Calculated properties

calcium scandium sulfide CaSc3S4 [Cmmm] by r²SCAN => interband contribution to ε_2 at 3 eV 0.68, interband contribution to ε_2 at 5 eV 5.5
Sr2N2S [C2/c] by r2SCAN shifted to the HSE06 gap => static refractive index n(0) 2.31, optical permittivity ε_opt 5.34, real refractive index (589 nm) 2.99, optical birefringence (λ → ∞) 0.545, birefringence at 589 nm 1.794, photon energy at which the direct absorption coefficient reaches 1 μm⁻¹ 1.81 eV
Ti4CuZn5 intermetallic [P4/mmm] by r²SCAN => incompressibility 118 GPa
cesium yttrium scandium telluride Cs3YSc2Te6 [C2/m] by r2SCAN+rVV10 => electron band mass 0.58 m_0
cesium lithium silver chloride CsLiAgCl3 [Cmcm] by r2SCAN+rVV10 => electron band mass 0.44 m_0
K3AcSb2O6 [P-3m1] by r²SCAN => ab-plane effective electron mass 0.73 m_0, electron effective mass along the c axis 1.5 m_0
ordered AgGa0.5Al0.5Te2 [I-4] by HSE06 => computed band-gap energy 1.64 eV
Sr3Pt8Bi intermetallic [R3m] by r²SCAN => product of resistivity and electron mean free path along the least favourable axis 23.5 ×10⁻¹⁶ Ω m²
zirconium bismuth phosphide Zr6Bi2P [P-62m] by r²SCAN => DOS at E_F with SOC 0.70 per eV per atom
cesium indium thorium chloride CsInThCl6 [P-31c] by r2SCAN+rVV10 shifted to the HSE06 gap => real part of the refractive index at 589 nm with the electric field perpendicular to c 1.76, c-axis refractive index at 589 nm 1.70
SnSb4Te7 [P21/m] by r2SCAN+rVV10 => Bader partial charge averaged over Sn sites 0.66 e, Bader partial charge averaged over Sb sites 0.60 e, Bader partial charge averaged over Te sites -0.44 e
magnesium zirconium manganese germanide MgZrMn2Ge2 [P4mm] by r²SCAN => Bader partial charge averaged over Mg sites 1.59 e, Bader partial charge averaged over Zr sites 1.41 e, Bader partial charge averaged over Mn sites 0.23 e, Bader partial charge averaged over Ge sites -1.74 e